According to r2SCAN+rVV10, a (110) superlattice of perovskite SrTiO3 and CaZrO3 (1 and 1 cation planes in turn, stress-free) (remark: not checked against measurements) has a formation energy relative to 0.5 perovskite SrTiO3 + 0.5 perovskite CaZrO3 of 112.7 meV per formula unit.